formula	space group	method	cell volume per atom [Å^3/atom]
Cd2Ge	Fm-3m	r2SCAN+D3(BJ)	23